Simulation summary

compound; method; remark; log10 k∞ (s⁻¹), upper bound, 200 °C; log10 k∞ (s⁻¹), upper bound, 300 °C; log10 k∞ (s⁻¹), upper bound, 400 °C
gas-phase reaction Y(NEt2)3 → Y(NEt2)2 + NEt2; a collision-limit estimate on PBE0-D3(BJ); not checked against measurements; -17.0; -10.4; -5.7